Calculated properties

r2SCAN+U gives Ca3Mn2O12Si3 [No. 88] an elastic stiffness C11 of 240 GPa, an elastic stiffness C12 of 117 GPa, an elastic stiffness C13 of 98.3 GPa, an elastic stiffness C33 of 235 GPa, an elastic stiffness C44 of 56.2 GPa and an elastic stiffness C66 of 75.3 GPa.
r²SCAN gives ordered Cd0.2Zn0.8Se [No. 156] a formation energy relative to the convex hull of 20 meV/atom, a cohesive energy of 2.77 eV atom⁻¹ and a density of 5.34 g/cc.
r2SCAN+rVV10 gives AgP15 [No. 2] a 4d orbital population per Ag atom (occupied states) of 9.8, a VBM-referenced center of mass of the occupied Ag 4d partial DOS of -4.13 eV, a 3p orbital population per P atom (occupied states) of 3.3 and a VBM-referenced center of mass of the occupied P 3p partial DOS of -4.24 eV.
r2SCAN+rVV10 gives BiCa2Ge2 [No. 127] a density of states at the Fermi level of 0.20 per eV per atom.
r2SCAN+U predicts that CrTi3Sn2(PO4)6 [R3] has a density of 3.54 g/cc.
r²SCAN predicts that Pd8Ta [No. 139] has a spectral position of the reflectivity minimum of 520 nm and a R_min at the reflectivity dip of 58 %.
r²SCAN gives AsC2GaSc4 [No. 187] an elastic stiffness C11 of 196 GPa, an elastic stiffness C12 of 69.2 GPa, an elastic stiffness C13 of 46.0 GPa, an elastic stiffness C33 of 220 GPa and an elastic stiffness C44 of 61.7 GPa.
r²SCAN predicts that AgCuMg6 [No. 139] has a 3d orbital population per Cu atom (occupied states) of 9.9, a copper 3d band centre (filled states only, Fermi level at zero) of -3.17 eV, a 4d orbital population per Ag atom (occupied states) of 9.9 and a silver 4d band centre (filled states only, Fermi level at zero) of -5.73 eV.
r2SCAN+rVV10 predicts that CaCl6Fr2Sn [No. 225] has a formation energy relative to the convex hull of 21 meV/atom, a density of 4.13 g/cc and a formation enthalpy with spin-orbit coupling of -2.159 eV atom⁻¹.
r²SCAN gives AuNbTa2 [No. 123] an average Bader volume of Ta of 16.5 Å3, an average Bader volume of Nb of 16.1 Å3 and an average Bader volume of Au of 21.8 Å3.
r2SCAN+U predicts that GdGe2MnO7 [No. 67] has a first-order pressure coefficient of the electronic gap of 38.8 meV/GPa, a calculated bandgap volume deformation potential αV of -5.70 eV, a calculated hydrostatic deformation potential of the lowest direct gap (dE/d ln V) of -6.31 eV, a d ln M/d ln V of 0.09 and a bulk modulus of 147 GPa.
r2SCAN+rVV10 gives Br3OY2 [No. 12] a b-axis hole mass mh,b of 4.8 m0 and a hole effective mass along the a axis of 45 m0.
r2SCAN+U gives CsCoCrF6 [C2/m] a b-axis hole mass mh,b of 22 m0 and an effective hole mass along a direction 14° from the a axis of 29 m0.
r2SCAN+U gives F6Mn2Sr [No. 12] a formation energy from the elements of -3.3 eV atom⁻¹.
r²SCAN gives ErPtAl [Pnma] an average Bader volume of Er of 15.4 Å3, an average Bader volume of Pt of 33.0 Å3 and an average Bader volume of Al of 8.9 Å3.
r2SCAN+U gives CeO6Ra2U [No. 225] a Vzz(Ra) of 0.00 ×10²¹ V/m², a Vzz(Ce) of 0.00 ×10²¹ V/m², a Vzz(U) of 0.00 ×10²¹ V/m², a Vzz(O) of -1.97 ×10²¹ V/m², an EFG asymmetry parameter η at the O site of 0.00 and an O quadrupolar coupling constant CQ (absolute value) of 1.22 MHz.